Formula; Symmetry; System; Functional; Remark; Result
bixbyite Sc2O3; -; F_O–V_O pair; r²SCAN; -; "transition level above valence band (+3/+2) 2.45 eV; transition level above valence band (+2/+1) 3.25 eV; transition level above valence band (+1/0) 4.19 eV; transition level above valence band (0/-1) 4.59 eV; transition level above valence band (-1/-3) 4.81 eV"
CaGe4O9; C2; Li on Ca's site; r2SCAN with HSE06 band edges; -; "transition level above valence band (0/-1) 1.60 eV; transition level below conduction band (0/-1) 3.57 eV"
baddeleyite-type HfO2; -; La_Hf–Ta_Hf pair; HSE06; -; "transition level above valence band (+1/0) 0.59 eV; transition level below conduction band (+1/0) 5.10 eV; transition level above valence band (0/-1) 4.75 eV; transition level below conduction band (0/-1) 0.93 eV; transition level above valence band (-1/-2) 5.37 eV; transition level below conduction band (-1/-2) 0.32 eV"
C14H10N6S4Zn; P21212, #18; V_N defect, Wyckoff site 4c, atomic coordinates 0.11, 0.05, 0.4; HSE06; further charges may be stable; "transition level above valence band (+1/0) 1.97 eV; transition level below conduction band (+1/0) 0.67 eV"
Ag2ZnSiSe4; I-4; Zn on Ag's site, site 2a at 0 0 0; HSE06; -; "transition level above valence band (+1/0) 1.95 eV; transition level below conduction band (+1/0) 0.02 eV"
low quartz (SiO2); -; Hf_Si–Li_i pair; PBE0; the host may rearrange around Hf_Si–Li_i(-1); transition level above valence band (+1/-1) 6.61 eV
argutite (GeO2); -; Al_Ge–N_O pair; PBE0; "Al_Ge–N_O(+4) may not be converged; Al_Ge–N_O(+3) has rearranged away from the named sites"; transition level above valence band (+4/+3) 1.12 eV
Cd4TeSeS2; I-42m; Cd vacancy; DD-RSH-CAM; -; "transition level above valence band (+2/0) 0.78 eV; transition level below conduction band (+2/0) 1.25 eV; transition level above valence band (0/-1) 1.16 eV; transition level below conduction band (0/-1) 0.87 eV; transition level above valence band (-1/-2) 1.20 eV; transition level below conduction band (-1/-2) 0.83 eV"
tetradymite-type Sb2Te2Se; -; Se_Sb defect; r2SCAN+rVV10 with HSE06 band edges; -; "transition level above valence band (0/-1) 0.00 eV; transition level below conduction band (0/-1) 0.34 eV"
ZnSnAsP; I212121; Li on Zn's site; DD-RSH-CAM; -; "transition level above valence band (0/-1) 0.02 eV; transition level below conduction band (0/-1) 1.19 eV"
cubic Hf3N4; I-43d; Sc on Hf's site; HSE06; -; "transition level above valence band (0/-1) 0.00 eV; transition level below conduction band (0/-1) 1.95 eV"
copper indium gallium sulfide (Cu2InGaS4); I-4, #82; H_i defect; r2SCAN with HSE06 band edges; -; "transition level above valence band (+1/-1) 1.25 eV; transition level below conduction band (+1/-1) 0.42 eV"
strontium magnesium silicide (SrMgSi); Pnma, #62; P_Si defect; HSE06; -; "transition level above valence band (+1/0) 0.35 eV; transition level below conduction band (+1/0) 0.00 eV"
UO2Cl2; Pnma, #62; N_O defect, Wyckoff site 4c, atomic coordinates 0.33, 0.25, 0.29; DD-RSH-CAM; -; "transition level above valence band (+3/+2) 0.01 eV; transition level below conduction band (+3/+2) 5.38 eV; transition level above valence band (0/-1) 1.74 eV; transition level below conduction band (0/-1) 3.65 eV"
β-Ga2O3; -; C_O–V_O pair; r²SCAN; the host may rearrange around C_O–v_O(+4); transition level above valence band (+4/+2) 0.85 eV
Ba3InSe4Br; I4/mcm, #140; V_Ba defect, site multiplicity 8, Wyckoff letter h, frac. coords 0.15 0.65 0; r2SCAN+rVV10 with HSE06 band edges; further charges may be stable; "transition level above valence band (+2/0) 0.64 eV; transition level below conduction band (+2/0) 2.51 eV; transition level above valence band (0/-1) 0.72 eV; transition level below conduction band (0/-1) 2.43 eV; transition level above valence band (-1/-2) 0.90 eV; transition level below conduction band (-1/-2) 2.25 eV"
Mg3ZnS4; P-43m; Li on Mg's site; r2SCAN with HSE06 band edges; -; "transition level above valence band (0/-1) 1.13 eV; transition level below conduction band (0/-1) 2.97 eV"
rubidium strontium thorium sulfide (Rb2SrThS4); P2/m, #10; H_i defect; HSE06; -; "transition level above valence band (+1/-1) 2.20 eV; transition level below conduction band (+1/-1) 1.00 eV"
wurtz-kesterite Ag2ZnSiS4; -; H_i defect; r2SCAN with HSE06 band edges; -; "transition level above valence band (+1/-1) 1.87 eV; transition level below conduction band (+1/-1) 1.08 eV"
LaAgOS; P4/nmm; F on O's site; HSE06; The perfect crystal gains by a distortion that a defect or a carrier set off in another calculation, so it is probably unstable at 0 K, and these numbers are for the undistorted form; "transition level above valence band (+1/0) 2.38 eV; transition level below conduction band (+1/0) 0.00 eV"
Si2N2O; Cmc21, #36; F_O–V_N pair; r²SCAN; "F_O–v_N(0) can rearrange into a lower defect; F_O–v_N can rearrange into a lower defect"; "transition level above valence band (+2/0) 1.41 eV; transition level above valence band (0/-1) 3.91 eV"
zircon-type ScVO4; I41/amd; N on O's site; HSE06; further charges may be stable; "transition level above valence band (+3/+1) 1.85 eV; transition level below conduction band (+3/+1) 2.39 eV; transition level above valence band (+1/-1) 2.08 eV; transition level below conduction band (+1/-1) 2.16 eV"
PbC12N4H10Br2; P-1, #2; S_N defect, 2i position, fractional coordinates 0.49, 0.56, 0.47; r2SCAN+rVV10 with HSE06 band edges; further charges may be stable; "transition level above valence band (+1/0) 0.66 eV; transition level below conduction band (+1/0) 1.83 eV"
barium nickel oxide (BaNiO2); Cmcm, #63; Ba_i defect; r2SCAN with HSE06 band edges; further charges may be stable; "transition level above valence band (+2/+1) 1.52 eV; transition level below conduction band (+2/+1) 1.16 eV"